{"formula": "Y3As2", "sg": "P-3m1", "xc": "r2SCAN+rVV10", "distance between the nearest yttrium and arsenic atoms [Å]": 2.81}
{"formula": "Rb2PuO4", "sg": "I4/mmm", "xc": "r²SCAN", "distance between the nearest plutonium and oxygen atoms [Å]": 1.88, "distance between the nearest rubidium and oxygen atoms [Å]": 2.93}
{"formula": "LaZrOSe2", "sg": "C2/m", "xc": "r²SCAN", "distance between the nearest zirconium and oxygen atoms [Å]": 2.09, "distance between the nearest lanthanum and oxygen atoms [Å]": 2.46, "distance between the nearest zirconium and selenium atoms [Å]": 2.68}
{"formula": "CuGaCrO4", "sg": "P4122", "xc": "r2SCAN+U", "distance between the nearest gallium and oxygen atoms [Å]": 1.84, "distance between the nearest chromium and oxygen atoms [Å]": 1.94, "distance between the nearest copper and oxygen atoms [Å]": 1.98}
{"formula": "V5Cr4Zn", "sg": "P4/mmm", "xc": "r²SCAN", "distance between the nearest vanadium and chromium atoms [Å]": 2.49, "distance between the nearest vanadium and zinc atoms [Å]": 2.64}
{"formula": "Ba2Mg3Cd", "sg": "P63/mmc", "xc": "r²SCAN", "shortest Mg–Mg bond length [Å]": 3.11, "distance between the nearest magnesium and cadmium atoms [Å]": 3.13, "distance between the nearest barium and magnesium atoms [Å]": 3.69}
{"formula": "Zr2Ir4Zn3", "sg": "C2/m", "xc": "r²SCAN", "shortest Zn–Zn bond length [Å]": 2.49, "shortest Ir–Ir bond length [Å]": 2.63, "distance between the nearest iridium and zinc atoms [Å]": 2.69, "distance between the nearest zirconium and iridium atoms [Å]": 2.71}
{"formula": "Pt(IO3)4", "sg": "P-1", "xc": "r2SCAN+rVV10", "distance between the nearest iodine and oxygen atoms [Å]": 1.77, "distance between the nearest platinum and oxygen atoms [Å]": 1.99}
{"formula": "Zr2Ni3Zn", "sg": "P63/mmc", "xc": "r²SCAN", "shortest Ni–Ni bond length [Å]": 2.45, "distance between the nearest nickel and zinc atoms [Å]": 2.47, "distance between the nearest zirconium and nickel atoms [Å]": 2.83}
{"formula": "Rb2PtTeSe", "sg": "Imm2", "xc": "r2SCAN+rVV10", "distance between the nearest platinum and selenium atoms [Å]": 2.52, "distance between the nearest platinum and tellurium atoms [Å]": 2.62, "distance between the nearest rubidium and tellurium atoms [Å]": 3.50}
{"formula": "MoTe3", "sg": "P21/c", "xc": "r2SCAN+rVV10", "distance between the nearest molybdenum and tellurium atoms [Å]": 2.65}
{"formula": "NiIrGa", "sg": "P3m1", "xc": "r²SCAN", "distance between the nearest iridium and gallium atoms [Å]": 2.48, "distance between the nearest nickel and gallium atoms [Å]": 2.48, "distance between the nearest nickel and iridium atoms [Å]": 2.51}
{"formula": "LaCuAsP", "sg": "Imm2", "xc": "r²SCAN", "distance between the nearest copper and phosphorus atoms [Å]": 2.34, "distance between the nearest arsenic and phosphorus atoms [Å]": 2.36, "distance between the nearest lanthanum and copper atoms [Å]": 3.11}
{"formula": "C2H10AlN", "sg": "P21/c", "xc": "r2SCAN+rVV10", "distance between the nearest nitrogen and hydrogen atoms [Å]": 1.03, "distance between the nearest hydrogen and carbon atoms [Å]": 1.09, "distance between the nearest hydrogen and aluminum atoms [Å]": 1.61}
{"formula": "K2BaNpF8", "sg": "I-4m2", "xc": "r²SCAN", "distance between the nearest neptunium and fluorine atoms [Å]": 2.29, "distance between the nearest barium and fluorine atoms [Å]": 2.66, "distance between the nearest potassium and fluorine atoms [Å]": 2.68}
{"formula": "Ca3Bi2F", "sg": "Pnma", "xc": "r2SCAN+rVV10", "distance between the nearest calcium and fluorine atoms [Å]": 2.34, "distance between the nearest calcium and bismuth atoms [Å]": 3.14}
{"formula": "Cs3BaCa2H9", "sg": "P-3m1", "xc": "r²SCAN", "distance between the nearest calcium and hydrogen atoms [Å]": 2.25, "distance between the nearest barium and hydrogen atoms [Å]": 2.58, "distance between the nearest cesium and hydrogen atoms [Å]": 3.34}
{"formula": "Gd3Cu3Sb4", "sg": "I-43d", "xc": "r²SCAN", "distance between the nearest copper and antimony atoms [Å]": 2.67, "distance between the nearest gadolinium and copper atoms [Å]": 2.94}
{"formula": "Hf6FeSb2", "sg": "P-62m", "xc": "r²SCAN", "distance between the nearest hafnium and iron atoms [Å]": 2.58, "distance between the nearest hafnium and antimony atoms [Å]": 2.97}
{"formula": "Cu8Au3", "sg": "C2/m", "xc": "r²SCAN", "distance between the nearest copper and gold atoms [Å]": 2.62, "shortest Cu–Cu bond length [Å]": 2.62}
{"formula": "Sr2Cu4GaSi3", "sg": "P-4m2", "xc": "r²SCAN", "distance between the nearest copper and silicon atoms [Å]": 2.42, "distance between the nearest copper and gallium atoms [Å]": 2.48, "distance between the nearest strontium and copper atoms [Å]": 3.19}
{"formula": "K3Y2TiS6", "sg": "C2/m", "xc": "r²SCAN", "distance between the nearest titanium and sulfur atoms [Å]": 2.54, "distance between the nearest yttrium and sulfur atoms [Å]": 2.74, "distance between the nearest potassium and sulfur atoms [Å]": 3.12}
{"formula": "MgIr3Al2", "sg": "Cmmm", "xc": "r²SCAN", "distance between the nearest iridium and aluminum atoms [Å]": 2.58, "distance between the nearest magnesium and iridium atoms [Å]": 2.62}
{"formula": "VPd6Hg", "sg": "P4/mmm", "xc": "r²SCAN", "shortest Pd–Pd bond length [Å]": 2.70, "distance between the nearest vanadium and palladium atoms [Å]": 2.70, "distance between the nearest palladium and mercury atoms [Å]": 2.78}